When the reaction Ni(tmeda)Cl2* + Al* → Ni(tmeda)Cl* + AlCl* on Al/Ni-terminated NiAl(110) precovered with 12.2 Al per nm² (1.64 nm² cell, tmeda: tetramethylethylenediamine) is calculated with harmonic transition-state theory on r²SCAN+rVV10//rev-vdW-DF2 (remark: the same calculation in rev-vdW-DF2 missed its lab check on clean surfaces' barriers; an adsorbed state may be short-lived; it may split as it lands; the surface itself rearranges; may be too fast, as any rise to the separated fragments isn't counted), the log10 k$_{fwd}$ (s⁻¹ per site, unit coverages) at 200 °C is 6.6, the log10 k$_{fwd}$ (s⁻¹ per site, unit coverages) at 300 °C is 7.6 and the log10 k$_{fwd}$ (s⁻¹ per site, unit coverages) at 400 °C is 8.3.

When the surface reaction SiBr$_{2}$Cl$_{2}$(a) → SiBrCl$_{2}$(a) + Br(a) on the Si termination of HfSi(210) (unit cell axes b < c < a) is calculated with optB88-vdW//rev-vdW-DF2 (remark: the same calculation in rev-vdW-DF2 missed its lab check), the activation energy from the adsorbed reactant is 0.18 eV and the E$_{TS}$ − E(gas-phase reactant) is -0.74 eV.